First-principles data

- InS (Pnnm): r²SCAN with HSE06 band edges p-type doping limit above the VBM 0.36 eV, n-type doping limit below the CBM -0.22 eV
- Mg2CdS3 (Fdd2), Ni_Mg defect, site 8a: 0 0 0: r²SCAN with HSE06 band edges (remark: further charges may be stable) emission FWHM at 300 K for electron capture in charge state +1 0.37 eV
- Ag2MgGeO4 (I-4), Va_Ag defect, Wyck. 2c, x/a = 0, y/b = 0.5, z/c = 0.25: DD-RSH-CAM (remark: further charges may be stable) acceptor ionization energy (1−/0) 1.19 eV, (1−/0) charge transition level below the CBM 2.21 eV
- Sc5AsSe4 (Immm), (0 0 1) face, Se termination above Sc: DFT-r2SCAN work function φ 2.9 eV
- InGaZnO4 (P2/m), Al_Ga–Al_Zn center, ordered alloy structure: DFT-HSE06 complex binding energy (positive = bound) for EF at the VBM 0.00 eV, complex binding energy (positive = bound) for EF at midgap 0.00 eV, complex binding energy (positive = bound) for EF at the CBM 0.00 eV, complex binding energy (positive = bound) for neutral pair from neutral constituents 0.00 eV
- TiGe2O6 (C2/c), Ti_Ge defect: r²SCAN with HSE06 band edges number of unpaired electrons in the +3 charge state 1, number of unpaired electrons in the +2 charge state 0.00, number of unpaired electrons in the +1 charge state 1, number of unpaired electrons in the 0 charge state 0.00
- Ni3Cu (C2/m), (2 0 -1) face, Cu termination above Ni: DFT-r2SCAN work function φ 4.6 eV
- anti-ThCr2Si2-type Gd2BiO2, (1 0 3) face, O termination above Gd2Bi: DFT-r2SCAN work function φ 3.3 eV
- wurtzite GaN (P6_3mc), Be_Ga–Va_Ga center: DFT-r2SCAN (remark: Be_Ga–v_Ga(0) can rearrange into a lower defect; Be_Ga–v_Ga can rearrange into a lower defect) complex binding energy (positive = bound) for (Be_Ga-Va_Ga)^× formed from Be_Ga′ + Va_Ga^• 0.56 eV
- alpha-quartz SiO2 (P3_221), Ga_Si–Zr_Si center: DFT-HSE06 (remark: the host may rearrange around Ga_Si–Zr_Si(+1)) complex binding energy (positive = bound) for (Ga_Si-Zr_Si)^• formed from Ga_Si^• + Zr_Si^× 0.28 eV
- Ca3Zn2Sn4 (C2/m), (0 1 0) face, Ca3Zn2Sn4 termination above Ca3Zn2Sn4: DFT-r2SCAN work function φ 3.8 eV
- LaSn (Cmcm), (1 1 0) face, La termination above Sn: DFT-r2SCAN vertical relaxation of surface lanthanum (negative towards the centre of the slab) -0.30 Å
- CdGaAsS (R3m), N_S defect: DFT-HSE06 acceptor ionization energy (1−/0) 0.04 eV, (1−/0) charge transition level below the CBM 1.35 eV
- Mg2ZnO3 (Cmc2_1), Ce_Zn defect: r²SCAN with HSE06 band edges (remark: further charges may be stable) (1+/2+) charge transition level above the VBM 2.15 eV, (1+/2+) charge transition level below the CBM 2.15 eV
- zinc-blende ZnTe, oxygen diffusing interstitially, doubly negative: CCSD(T) embedded in RPA+ (remark: this method missed its lab check) migration energy barrier for 3D percolation 1.95 eV
- MgZnRhO4 (Imma), (1 1 0) face, MgRhO4 termination above Zn: DFT-r2SCAN work function φ 5.5 eV
- delafossite CuInO2, (01-12) face, O termination above CuIn: DFT-r2SCAN vertical relaxation of surface oxygen (negative towards the centre of the slab) -0.04 Å
- VAs (Cmcm), (110) surface, ending in As over 2 V: DFT-r2SCAN vertical relaxation of surface arsenic (negative towards the centre of the slab) -0.01 Å
- Pd0.25V0.75F3 (C2/c), disordered solid solution: r²SCAN+U average V–F nearest-neighbor distance 1.92 Å, average Pd–F nearest-neighbor distance 2.12 Å
- rutile TiO2, vacancy-mediated tantalum diffusion on the titanium sublattice, triply negative: RPA+ on HSE06's orbitals (remark: this method missed its lab check) barrier height for migration in the [0 0 1] direction 2.25 eV
- SrRuO3 (Cm), (1 0 0) face, Ru termination above Sr, from the bulk band edges: DFT-r2SCAN ionisation energy 3.9 eV
- beta-Si3N4, C_Si–Mg_Si center: DFT-HSE06 (remark: some electrons of C_Si–Mg_Si(-4) may be the host's own; C_Si–Mg_Si(-4) may not be converged) complex binding energy (positive = bound) for (C_Si-Mg_Si)′′′′ formed from C_Si′′ + Mg_Si′′ -1.02 eV
- CaAg2F6 (P-1), (0 1 1) face, F termination above 2 F: r²SCAN+rVV10 ESS − EV (filled surface states) 0.11 eV, direction-averaged surface stress (tensile positive) 1.0 N/m
- Al7S10 (R32), (10-10) surface, ending in S (out of Al3S) over half a plane of S, Al (out of AlS), AlS2, S, S (out of AlS), half a plane of S, 3 Al (out of Al3S) and S, from the bulk band edges: DFT-HSE06 E_vac − E_CBM 3.4 eV
- rock-salt YSe (Fm-3m), (1 1 1) face, Y termination above Se: DFT-r2SCAN work function φ 3.8 eV
- Cu2ZrTe2S (C2/m), (4 0 -1) face, Te termination above half a plane of Cu and Te: DFT-r2SCAN specific surface energy 0.2 J/m²
- TiFeRhAl (F-43m), (1 0 0) face, half a plane of FeRh termination above TiAl, from the bulk band edges: DFT-r2SCAN E_vac − E_CBM 3.3 eV
- ZnS, Cl migration by the vacancy mechanism, zinc-blende, on S's site, paired with a vacancy of S, charge +3: DFT-HSE06 (remark: The guest and the vacancy have formal charges of one sign, so they may repel, and be kept together only by the definition; this method missed its lab check) migration energy barrier for 3D percolation 1.53 eV
- Cu2CdSiSe3S (Cm), F_Se defect, site 2a: 0.64 0 0.22: r²SCAN with HSE06 band edges number of unpaired electrons in the +1 charge state 0.00, number of unpaired electrons in the 0 charge state 1
- CsNO2 (P3_121), H_i defect: r²SCAN with HSE06 band edges (0/1+) charge transition level above the VBM 2.10 eV, donor ionization energy (0/1+) 2.19 eV, acceptor ionization energy (1−/0) 3.68 eV, (1−/0) charge transition level below the CBM 0.62 eV
- Cd2ZnO3 (Imm2), Li_Cd defect, at the allowed chemical potentials that minimize its formation energy: r²SCAN with HSE06 band edges (remark: further charges may be stable) defect formation energy E^f for a mid-gap Fermi level 1.35 eV
- SrMnBi2 (I4/mmm), dilute Si impurity: r²SCAN+rVV10 (remark: it replaces Bi) enthalpy of dissolution per solute atom at saturation 1.30 eV, misfit volume ΔV -13.0 Å³ per solute atom